Calculated properties

ferroelectric lithium tantalate (space group R3c, no. 161), Pᵢ defect / HSE06 hybrid DFT (remark: a lower state may be missing; this method missed its lab check) / highest stable charge 5 e / lowest stable charge -3 e
periclase (magnesium oxide), Gd_{Mg} defect / DD-RSH-CAM (remark: a further charge may be stable; this method missed its lab check) / highest stable charge 1 e / lowest stable charge 0.00 e
GeSi3 (space group P-4m2), Be on Si's site, an ordered alloy, on the 2g site with 2 Si + 2 Ge neighbours at a mean 2.38 Å / DD-RSH-CAM (remark: a further charge may be stable; this method missed its lab check) / highest stable charge 0.00 e / lowest stable charge -2 e
zincblende indium antimonide (space group F4̄3m, no. 216), F_{Sb} defect / r²SCAN+rVV10 with HSE06 band edges (remark: a charge may not be stable; a further charge may be stable; this method missed its lab check) / highest stable charge 2 e / lowest stable charge 0.00 e
α-germanium selenide (space group Pnma, no. 62), Ruᵢ defect / DD-RSH-CAM (remark: a lower state may be missing; a further charge may be stable; this method missed its lab check) / highest stable charge 2 e / lowest stable charge -2 e
arsenic triselenide (space group C2/m, no. 12), N_{Se} defect, 4i lattice site, nearest-neighbour shell of 3 As atoms, mean separation 2.59 Å / r²SCAN+rVV10 with HSE06 band edges (remark: this method missed its lab check) / highest stable charge 0.00 e / lowest stable charge -1 e
rutile titanium dioxide (space group P4₂/mnm, no. 136), Be_{Ti} defect / HSE06 hybrid DFT (remark: a further charge may be stable) / highest stable charge 2 e / lowest stable charge -2 e
macedonite (lead titanate), As_{O} defect, Wyckoff 1b site, 1-fold coordinated by Ti, mean neighbour distance 1.76 Å / r²SCAN with HSE06 band edges (remark: a further charge may be stable; this method missed its lab check) / highest stable charge 5 e / lowest stable charge -1 e
ZB gallium arsenide, Feᵢ defect / DD-RSH-CAM (remark: a lower state may be missing; a further charge may be stable; this method missed its lab check) / highest stable charge 2 e / lowest stable charge 0.00 e
cristobalite-like GeSe2 (space group I-42d), As on Se's site / r²SCAN+rVV10 with HSE06 band edges (remark: this method missed its lab check) / highest stable charge 1 e / lowest stable charge -1 e
zincblende silicon carbide, Pᵢ defect / r²SCAN with HSE06 band edges (remark: a lower state may be missing; the guest may have taken a host atom's site) / highest stable charge 5 e
InAl7N8 (space group Cm), W on In's site, an ordered alloy / HSE06 hybrid DFT / highest stable charge 3 e / lowest stable charge -1 e
ZnInGaO4 (space group R3m), Pb on Ga's site / HSE06 hybrid DFT (remark: a lower state may be missing; a further charge may be stable; this method missed its lab check) / highest stable charge 1 e / lowest stable charge -1 e
HfO2 (space group Pca21), vanadium (V, which isn't a vacancy) on Hf's site / HSE06 hybrid DFT (remark: this method missed its lab check) / highest stable charge 1 e / lowest stable charge -2 e
zinc telluride (space group F4̄3m, no. 216), Cu_{Zn} defect / r²SCAN+rVV10 with HSE06 band edges (remark: this method missed its lab check) / highest stable charge 0.00 e / lowest stable charge -1 e
2H-tungsten diselenide (space group P6₃/mmc, no. 194), Nᵢ defect / r²SCAN+rVV10 with HSE06 band edges (remark: a lower state may be missing) / highest stable charge 1 e / lowest stable charge -1 e
zincblende indium phosphide (space group F4̄3m, no. 216), Cuᵢ defect / HSE06 hybrid DFT (remark: a lower state may be missing; this method missed its lab check) / highest stable charge 1 e / lowest stable charge 0.00 e
diamond-cubic germanium, Y_{Ge} defect / r²SCAN with HSE06 band edges (remark: a charge may not be stable; a further charge may be stable; this method missed its lab check) / highest stable charge 1 e / lowest stable charge -1 e
zinc-blende GaP (space group F-43m), vanadium (V, which isn't a vacancy) on Ga's site / HSE06 hybrid DFT (remark: this method missed its lab check) / highest stable charge 0.00 e / lowest stable charge -1 e
t-zirconia, Agᵢ defect / HSE06 hybrid DFT (remark: a lower state may be missing; a further charge may be stable; this method missed its lab check) / highest stable charge 4 e / lowest stable charge -1 e
H_Se point defect in suspended monolayer GaSe / dielectric-dependent range-separated hybrid r²SCAN / highest stable charge 1 e / lowest stable charge -1 e
zirconium silicate (space group I4₁/amd, no. 141), Al_{Si} defect / r²SCAN with HSE06 band edges (remark: a further charge may be stable; this method missed its lab check) / highest stable charge 0.00 e / lowest stable charge -1 e
wurtzite cadmium sulfide (space group P6₃mc, no. 186), Zr_{Cd} defect / r²SCAN+rVV10 with HSE06 band edges (remark: a further charge may be stable) / highest stable charge 2 e / lowest stable charge 0.00 e
zincblende aluminum arsenide (space group F4̄3m, no. 216), Ta_{Al} defect / DD-RSH-CAM / highest stable charge 2 e / lowest stable charge 0.00 e